DFT results

model SiOCH: methylated a-SiO2, 2.8 Si-CH3 nm⁻², 1.4 OH nm⁻², bis(1-dimethylamino-2-propoxo)copper adsorbed, 1.45 nm² cell by transition-state theory on r²SCAN+rVV10 (remark: not checked against measurements; one patch of a glass that a learned potential made; the slab may have a lower form) => Arrhenius Ea for molecular desorption at 250 °C 1.30 eV, log10 of the prefactor of molecular desorption in s⁻¹ at 250 °C 19.1, common logarithm of k_des in s⁻¹ for the molecularly adsorbed species leaving intact at 150 °C 3.6, common logarithm of k_des in s⁻¹ for the molecularly adsorbed species leaving intact at 250 °C 6.6, common logarithm of k_des in s⁻¹ for the molecularly adsorbed species leaving intact at 350 °C 8.6, common logarithm of k_des in s⁻¹ for the molecularly adsorbed species leaving intact at 450 °C 10.0
a-HfO2 slab with 6.7 surface OH per nm², reaction O-H* + HfCp(NMe2)3 → O-Hf(C5H5)(NMe2)2* + HNMe2 (HfCp(NMe2)3 = (cyclopentadienyl)tris(dimethylamido)hafnium) at a full inhibitor layer of octylphosphonic acid (bound by OctPO3H2 + OH* → PC8H17O3* + H* + H2O; 5.0 per nm²), less one molecule per cell,, 1.19 nm² cell, gas at 10 Pa by transition-state theory on HSE06-D3(BJ)//r²SCAN+rVV10 (remark: not checked against measurements; from a constrained structure, not a true saddle; one patch of a glass that a learned potential made; the reference layer relaxed to a lower form; with estimated vibrations) => log10 of the rate constant from the adsorbed state in s⁻¹ at 250 °C -65.8
Ru(0001) (clean surface), tris(acetylacetonato)iridium adsorbed, 1.57 nm² cell, gas at 10 Pa by transition-state theory on rev-vdW-DF2//r²SCAN+rVV10 (remark: this method missed its lab check on desorption; crowded by its periodic images; the adsorbed molecule has a nearly broken bond) => log10 of the equilibrium site occupancy (fraction of sites) by the intact molecule at 250 °C, neglecting reactions 0.0
W(110) (clean surface), dichlorobis(cyclopentadienyl)hafnium adsorbed on a full inhibitor layer of aniline (bound by aniline → C6H6N* + ½ H2; 2.7 per nm²), less one molecule per cell,, 1.48 nm² cell by transition-state theory on optB88-vdW//r²SCAN+rVV10 (remark: not checked against measurements; with estimated vibrations) => Arrhenius Ea for molecular desorption at 250 °C 1.18 eV, common logarithm of k_des in s⁻¹ for the molecularly adsorbed species leaving intact at 150 °C 4.6, common logarithm of k_des in s⁻¹ for the molecularly adsorbed species leaving intact at 250 °C 7.4, common logarithm of k_des in s⁻¹ for the molecularly adsorbed species leaving intact at 350 °C 9.2